DFT results

Compound	Case	Functional	Remark	net areal density of Nb atoms added per cycle at 200 °C [atoms/nm²]	net areal density of Si atoms added per cycle at 200 °C [atoms/nm²]	net areal density of Nb atoms added per cycle at 300 °C [atoms/nm²]	net areal density of Si atoms added per cycle at 300 °C [atoms/nm²]
thermally activated atomic layer deposition of NbSi2 on the Si termination of NbSi2(10-12) by successive exposures to Nb[N(CH3)2]5, Si2Cl6 and then H2	doses: 10 Pa for 2 s then 100 Pa for 10 s then 100 Pa for 10 s, with 5 s purges	a mean-field microkinetic model on rev-vdW-DF2 (worse than guessing on published processes)	this model missed its lab check; growth from the precursor alone may be false; the model has no sink for the precursor's carbon, so any that stays limits growth; some by-products' volatility is assumed; saturation is unsure, as dense layers rebuild the surface; no growth of NbSi2, with solid C favoured; that may be false, as this functional puts deposition too far uphill; not yet steady	0.00	0.019	0.057	0.11